First-principles data

V7Ga [I4/mmm]
functional: r²SCAN
largest site-resolved magnetic moment: 1.03 Bohr magnetons
magnetisation μ_0M: 0.00 T
unsigned degree of spin polarisation at E_F: 0.00 %
energy gain of the FM state over the most stable alternative spin configuration: -32 meV per magnetic atom

BiFe(BO3)2 [R-3]
functional: r2SCAN+U
calculated density: 5.85 g/cm3
E_hull (compound itself excluded from the hull): 11 meV per atom

Zr3Mn8Zn [P3m1]
functional: r²SCAN
elongation of the equilibrium crystal shape: 1.03
flatness of the Wulff polyhedron: 1
fractional area of the dominant set of symmetry-equivalent faces on the Wulff polyhedron: 29 %
surface energy weighted by Wulff facet area fractions: 1.75 J m⁻²
formation energy of a 5 nm nanoparticle: 0.124 eV/atom
Wulff shape sphericity Ψ: 0.97

Ba7Eu(O2)8 [Cm], (001) surface
functional: r²SCAN
surface energy: 0.31 J m⁻²